DFT-r2SCAN gives Cu3 Ga1 Zn4 (P-6m2) a modulus of rigidity of 55 GPa and a Young's modulus of 144 GPa.
DFT (LDA) gives Al1 Ni4 U1 (F-43m) a modulus of rigidity of 70 GPa and a Young's modulus of 188 GPa.
r2SCAN+rVV10 gives hexagonal La2O2S (P-3m1) a modulus of rigidity of 54 GPa and a Young's modulus of 139 GPa.
DFT-r2SCAN gives Co2 Pb1 Zr2 (Cmmm) a modulus of rigidity of 53 GPa and a Young's modulus of 136 GPa.